Calculated properties

La interstitial defect in hydrogenated a-C with 36 at.% H, charge 0, mean over cells
functional: DFT-r2SCAN
remark: the glass is a bond-switching model; charge or spin leaves the guest in some cells
Bader net charge q_B of La at the top of the migration barrier: 1.73 e
total magnetic moment at the transition state of migration: 1 μ_B
La nearest-neighbor distance at the top of the migration barrier: 2.08 Å
host strain energy at the saddle point of the hop: 4.08 eV

added La atom in a-SiO2, charge +3, mean over cells' lowest sites
functional: DFT-r2SCAN
remark: a learned potential made the glass
net atomic charge of La from Bader analysis: 2.34 e
net spin moment: 0 μ_B

an extra La atom in amorphous Si3N4, charge 0, mean over cells' lowest sites
functional: DFT-r2SCAN
remark: a learned potential made the glass; the guest binds to a flaw of the glass in some cells; charge or spin leaves the guest in some cells
net atomic charge of La from Bader analysis: 1.94 e
net spin moment: 1 μ_B

interstitial La in organosilicate glass (SiCOH) with a methyl-to-Si ratio of 1, charge +1, mean over cells
functional: DFT-r2SCAN
remark: the glass is a bond-switching model; charge or spin leaves the guest in some cells; a saddle is unconfirmed
Bader net charge q_B of La at the top of the migration barrier: 2.12 e
total magnetic moment at the transition state of migration: 0.1 μ_B
La nearest-neighbor distance at the top of the migration barrier: 2.22 Å
host strain energy at the saddle point of the hop: 9.42 eV

added La atom in a-AlN, charge +3, mean over cells' lowest sites
functional: DFT-r2SCAN
remark: a learned potential made the glass
net atomic charge of La from Bader analysis: 1.93 e
net spin moment: 0 μ_B

additional La atom in organosilicate glass (SiCOH) with a 25% fraction of CH2 bridging groups, charge +1, mean over cells
functional: DFT-r2SCAN
remark: the glass is a bond-switching model; a saddle is unconfirmed
Bader net charge q_B of La at the top of the migration barrier: 1.82 e
total magnetic moment at the transition state of migration: 0 μ_B
La nearest-neighbor distance at the top of the migration barrier: 2.30 Å
host strain energy at the saddle point of the hop: 5.63 eV

amorphous BN (sp²-bonded) containing one interstitial La atom, charge +1, mean over cells' lowest sites
functional: DFT-r2SCAN
remark: the glass is a bond-switching model
net atomic charge of La from Bader analysis: 2.02 e
net spin moment: 0 μ_B

added La atom in a-Ta50Si20N30, relaxed from the largest voids, mean over sites
functional: DFT-r2SCAN
remark: a learned potential made the glass
q_Bader(La) at the lowest-barrier saddle point: 1.30 e
volume assigned to lanthanum by Bader partitioning at the transition state of the lowest-activation-energy hop: 19.4 Å³
magnetic moment of La at the easiest hop's saddle: 0.0 μ_B
first-neighbor distance of La at the saddle of the hop with the lowest activation energy: 2.47 Å

La_i in a-SiBCN:H (8% H), charge +1, mean over cells
functional: DFT-r2SCAN
remark: the glass is a bond-switching model
Bader net charge q_B of La at the top of the migration barrier: 2.11 e
total magnetic moment at the transition state of migration: 0 μ_B
La nearest-neighbor distance at the top of the migration barrier: 2.32 Å
host strain energy at the saddle point of the hop: 4.30 eV